SnInS2 (space group P4/mmm) / r2SCAN meta-GGA / density: 5.26 g/cm³ / energy above competing phases: 158 meV/atom / cohesive energy: 3.34 eV/atom / states at Fermi level: 0.29 per eV per atom
silver astatide (space group F-43m) / r2SCAN+rVV10 / density: 7.03 g/cm³ / energy above competing phases: 60 meV/atom
La4GeSe3 (space group Pm-3m) / r2SCAN+rVV10 / density: 6.25 g/cm³ / energy above competing phases: 9 meV/atom / cohesive energy: 5.65 eV/atom / states at Fermi level: 0.44 per eV per atom
CsTi3GeBi4 (space group P6/mmm) / r2SCAN meta-GGA / density: 7.16 g/cm³ / energy above competing phases: 91 meV/atom / cohesive energy: 3.45 eV/atom / states at Fermi level: 0.44 per eV per atom
HgMg3Te4 (space group P-4m2) / r2SCAN+rVV10 / density: 4.83 g/cm³ / energy above competing phases: 8 meV/atom / cohesive energy: 2.83 eV/atom
Mo3Ta (space group Fm-3m) / r2SCAN meta-GGA / density: 12.07 g/cm³ / energy above competing phases: 19 meV/atom / cohesive energy: 6.33 eV/atom / states at Fermi level: 0.50 per eV per atom
Al5CuWTa (space group Pmm2) / r2SCAN meta-GGA / density: 7.87 g/cm³ / energy above competing phases: 59 meV/atom / cohesive energy: 4.95 eV/atom / states at Fermi level: 0.24 per eV per atom
Ge4TeSe3 (space group R3m) / r2SCAN+rVV10 / density: 5.56 g/cm³ / energy above competing phases: 65 meV/atom / cohesive energy: 3.49 eV/atom
Sb2TeSe2 (space group R3m) / r2SCAN meta-GGA / density: 5.82 g/cm³ / energy above competing phases: 13 meV/atom / cohesive energy: 2.71 eV/atom
Ga4ZnP4S (space group R3m) / r2SCAN+rVV10 / density: 4.16 g/cm³ / energy above competing phases: 14 meV/atom / cohesive energy: 3.70 eV/atom
Ir7Sc4As6 (space group Im-3m) / r2SCAN meta-GGA / density: 12.00 g/cm³ / cohesive energy: 5.74 eV/atom / states at Fermi level: 0.33 per eV per atom
Li3(O2)2 (space group P-6m2) / r2SCAN meta-GGA / density: 2.35 g/cm³ / energy above competing phases: 24 meV/atom / cohesive energy: 3.57 eV/atom
KSbP2S6 (space group P2_1) / r2SCAN meta-GGA / density: 2.69 g/cm³ / energy above competing phases: -25 meV/atom / cohesive energy: 3.37 eV/atom
NiFe2H (space group I4/mmm) / r2SCAN meta-GGA / density: 7.79 g/cm³ / energy above competing phases: 47 meV/atom / cohesive energy: 4.08 eV/atom / states at Fermi level: 0.34 per eV per atom
In3CdAsSe4 (space group R3m) / r2SCAN+rVV10 / density: 5.13 g/cm³ / energy above competing phases: 23 meV/atom / cohesive energy: 3.18 eV/atom
BiCsO3 (space group Pm-3m) / r2SCAN meta-GGA / density: 7.95 g/cm³ / energy above competing phases: 162 meV/atom / cohesive energy: 3.38 eV/atom / states at Fermi level: 0.51 per eV per atom